According to PBEsol on HSE06 geometries, F replacing O paired with F replacing O in zircon (ZrSiO₄) (q = +1, S = 1/2, approximately C2 symmetry) (remark: this charge is never the stable one) has a net spin on all the F atoms of 0.07 electrons, a net spin on all the O atoms of 0.16 electrons, a net spin on all the Si atoms of 0.02 electrons and a net spin on all the Zr atoms of 0.75 electrons.